{"formula": "NH3* → NH2* + H* on Rh(211) precovered with 9.4 NH/nm²", "case": "A = 1.07 nm²", "xc": "optB88-vdW//rev-vdW-DF2", "remark": "the same calculation in rev-vdW-DF2 missed its lab check on clean surfaces' barriers", "forward activation barrier from the adsorbed reactant [eV]": 1.15, "activation energy of the reverse reaction from the separately adsorbed products [eV]": 1.02, "TS energy vs. gas-phase reactant [eV]": 0.59}